Calculated properties

GaAl2N3 (space group I-4m2) by PBEsol -> volume 10.8 Å³ per atom
BaCF (space group C2/m), +2.4% equibiaxial strain in (001) by PBEsol -> volume 21.3 Å³ per atom
Hf3Ni6Zn2Ga (space group Immm) by r²SCAN -> volume 13.6 Å³ per atom
AuNi2Zn (space group I-4m2) by PBEsol -> volume 12.6 Å³ per atom